Simulation summary

At the r²SCAN level, monoclinic ordered Hg0.25Zn0.75S0.25Se0.75 (Cm, No. 8) shows a lowest optical phonon at the zone centre (negative if imaginary) of 27.53 cm⁻¹.
At the r²SCAN level, GaAl5Sb6 (C222) shows a density of 4.406 g/cm³, a mean distance to the nearest neighbour of 2.669 Å, a lattice constant a of 6.171 Å, a lattice constant b of 18.51 Å, a lattice constant c of 6.171 Å and a mean distance from the Sb site to its 4 nearest neighbours of 2.672 Å.
At the r2SCANh level, MgZn4Se5 (R3m) shows a calculated band gap of 2.59 eV.
At the HISS level, trigonal Tl2AgRhH6 (P-3m1, No. 164) shows a volume of 14.3 Å³/atom.
At the r2SCAN-L level, rhombohedral BaIr2Cu (R3m, No. 160) shows a density of states within about 0.2 eV of the Fermi level of 1.083 states/eV per atom and a mean Fermi velocity of 2.382 10⁵ m/s.
According to r²SCAN, cubic BaFeO3 (Pm-3m, No. 221) (at p = 6 GPa) has a lowest optical phonon at the zone centre (negative if imaginary) of 165.5 cm⁻¹.
According to r²SCAN, hexagonal CaCdAsH (P6_3mc, No. 186) (+1% [11-20] uniaxial strain) has a lowest optical phonon at the zone centre (negative if imaginary) of 59.60 cm⁻¹, a mean electronic relative permittivity of 8.183 and a long-wavelength refractive index (mean over directions) of 2.861.
According to r2SCAN+SOC, monoclinic ordered Cs0.5K0.5HS (Pm, No. 6) has a volume of 27.7 Å³/atom.